Computed values

DFT (r2SCAN) run on Mg1 Mo1 Na1 O6 Y1 (Pc, monoclinic) finished: mean atomic volume = 11 Å³/atom